DFT results

crystal & symmetry & case & theory & result \\
\hline
α-quartz SiO2 & P3221 & S on O's site next to interstitial O, charge 0, C1 symmetry & RPBE at r2SCAN's lattice & length of the defect's O-Si bond 1.645 Å \\
beta-silicon nitride & - & O–Si complex (ON–SiN), charge -1, C1 symmetry & r2SCAN meta-GGA & shortest O–Si bond length at the defect 1.596 Å; total spin moment m$_{spin}$ 1 μ_B \\
disilicon dinitride oxide & Cmc2$_1$, no. 36 & O on the N site (ON), charge -1, C1 symmetry & HSE06 at r2SCAN's lattice & shortest O–Si bond length at the defect 1.582 Å \\